Computed values

triclinic CsAlC2S3O3 [P1] by PBEsol+D3(BJ) (remark: doubtful: the cell and its end members may not have kept one structure) => mixing enthalpy with respect to R-3 CsAlC2O6 and R-3 CsAlC2S6 58.41 meV atom⁻¹